With GGA-PBEsol, we obtain for orthorhombic TaTiSi in Cmcm a volume of 15.5 Å3/atom.
With HSE12s, we obtain for HfZrTa2Ge2 in I4mm a volume of 18.4 Å3/atom.
Calculations on orthorhombic MgCdZn$_2$S$_4$ in Amm2 with GGA-PBEsol yield a v$_t$ (polycrystal) of 2.032 km/s and a θ$_D$ from elastic constants of 242.4 K.
Calculations on rhombohedral Zn$_5$S$_4$Se in R3m with GGA-PBEsol yield a volume of 19.8 Å3/atom.
Calculations on tetragonal AgZn$_2$AlTe$_4$ in I$\bar{4}$2m with GGA-PBEsol (remark: doubtful) yield a ⟨ε$_∞$⟩ of 9.222, a lattice thermal conductivity at 300 K, averaged over x, y and z of 5.362 W m⁻¹ K⁻¹, a κ$_L$ perpendicular to c at 300 K of 5.419 W m⁻¹ K⁻¹, a lattice thermal conductivity in the c direction at 300 K of 5.247 W m⁻¹ K⁻¹, an orientation-averaged phonon thermal conductivity at 300 K for isotopically pure material of 5.436 W m⁻¹ K⁻¹ and a long-wavelength refractive index n$_∞$ averaged over polarisation directions of 3.037.
Calculations on tetragonal Ti$_2$Si in I4/mcm with r²SCAN-L yield a N(E) within ~0.2 eV of E$_F$ of 0.494 states/eV per atom.
Calculations on tetragonal Cs$_5$CuO$_2$Te in P4/mmm with r²SCAN+D3(BJ)-ATM yield an effective mass of electrons of 0.57 m_0.
With HISS, we obtain for orthorhombic Co$_{10}$SiGe in Imm2 (remark: doubtful: the cell isn't fully relaxed) a magnetic moment of 1.68 μB/atom.